{"compound": "wurtzite GaN", "space_group": "P63mc", "system": "Mn on Ga's site next to P on N's site, charge +2, spin 1, about C3v symmetry, nucleus: Ga with 4 N at 1.94 to 1.98 Å, 4.82 Å from the atom with the most spin", "method": "HSE06", "remark": "the isotropic part lacks core polarization", "isotropic hf interaction constant a of ⁶⁹Ga [MHz]": 1.39, "⁶⁹Ga anisotropic hyperfine parameter b (A∥ = a + 2b) [MHz]": 0.40}
{"compound": "zinc-blende GaAs", "space_group": "F-43m", "system": "Pd on Ga's site, charge 0, spin 3/2, about Td symmetry, nucleus: Ga with 4 As at 2.45 to 2.46 Å, 3.99 Å from the atom with the most spin, mean of 12 alike", "method": "PBEsol on HSE06 geometries", "remark": "the ground state is unsure; the isotropic part lacks core polarization", "isotropic hf interaction constant a of ⁶⁹Ga [MHz]": 14.6, "⁶⁹Ga anisotropic hyperfine parameter b (A∥ = a + 2b) [MHz]": 1.87}
{"compound": "beta-gallia", "system": "Nb dopant on a Ga site, charge +1, spin 1/2, on the Ga site with 6 O at a mean 2.00 Å, about Cs symmetry, nucleus: Ga with 4 O at 1.82 to 1.88 Å, 3.49 Å from the atom with the most spin, mean of 2 alike", "method": "PBEsol on HSE06 geometries", "remark": "rough, as it's sensitive to the k-mesh; the isotropic part lacks core polarization", "isotropic hf interaction constant a of ⁶⁹Ga [MHz]": 5.80, "⁶⁹Ga anisotropic hyperfine parameter b (A∥ = a + 2b) [MHz]": 0.59}